otherwise unpassivated Si(001)-2×1 surface, band of the bend of SiH bonded to three Si (4 modes per cell) at the reacting site before the step H* + H* → H2(g) (at the two atoms of one dimer (Si-H and Si-H)), cell area 2.4 nm²
functional: rev-vdW-DF2
harmonic wavenumber (intensity-weighted mean): 598 cm-1

amorphous SiO2 with 4.1 OH/nm², band of the C-H stretch of CH bonded to two C (5 modes per cell) at the reacting site after the step O-H* + SiPh(OMe)3 → O-SiPh(OMe)2* + MeOH, cell area 1.5 nm²
functional: r2SCAN+rVV10
remark: such values missed their lab check in r2SCAN+rVV10; one small patch, and a learned potential made the glass; the product may have lower forms
harmonic wavenumber (intensity-weighted mean): 3154 cm-1
anharmonic wavenumber (Morse estimate): 3028 cm-1
harmonic wavenumber with D in place of H: 2333 cm-1